First-principles data

PBEsol run on O4TiV [P-421m], neutral vanadium-on-Ti antisite, 24 atoms per supercell finished: average outward relaxation of the first-neighbor shell around the defect = -0.032 Å, maximum host-atom displacement = 0.090 Å
PET-MAD-S 1.6 (machine-learned potential) run on AsNb2P3Ta2 [Pmm2] finished: ΔEf = -0.97 eV per atom
PBE+D3 run on SSeSn [Cm], sheet, number of layers: 2 (remark: doubtful) finished: valence band maximum below the vacuum level = 6.26 eV
revPBE run on SrPtAs [P63/mmc], (11-20) surface, 8.6 Å film (remark: doubtful: it includes the strain energy of another functional's geometry) finished: specific surface energy = 0.83 J/m2
HSE06 run on Ge2Si [P3m1] (remark: doubtful: the k-points may have missed a band edge, or a crossing of bands) finished: computed maximum bandgap in the neighbourhood of the Fermi energy = 1.061 eV, computed energy of the lowest unoccupied state relative to the highest occupied state = 1.061 eV
PBEsol run on CNZr2 [P4/mmm] finished: DOS near EF (about ±0.2 eV) = 0.249 states/eV per atom, mean Fermi velocity ⟨vF⟩ = 8.001 10⁵ m/s
PET-OMat-S (machine-learned potential) run on N6Nb2Ta3V [P3], neutral missing Nb atom (3-fold site), 36-atom simulation cell, with respect to the elemental phases finished: formation energy = 3.35 eV
PBEsol run on Ga2InP3 [P63mc], (10-10) surface, 3.4-Å-thick slab finished: valence band maximum below the vacuum level = 5.33 eV
PBEsol run on CdGe2P4Zn [I-4] finished: largest normal-mode wavenumber at the simulation cell's Brillouin-zone center = 388.6 cm^-1, mixing energy relative to CdGeP2 and ZnGeP2 in the I-42d structure = 9.246 meV per atom
LDA run on fluorite-type nickel disilicide, Co dopant on a Ni site, 1 out of 8 finished: DOS near EF (about ±0.4 eV) = 0.238 states/eV per atom
PBEsol run on Be4MnRu [P63mc], neutral Be-on-Ru antisite, 36 atoms per supercell finished: DOS near EF (about ±0.4 eV) = 0.414 states/eV per atom, near-EF spin polarization = 18.35 %, total magnetic moment per cell = 16.69 μ_B, max. atomic spin moment ms = 2.532 μ_B
PBE run on V3MoCo4Si4 [P-43m] finished: mixing energy relative to VCoSi and MoCoSi in the F-43m structure = -9.398 meV per atom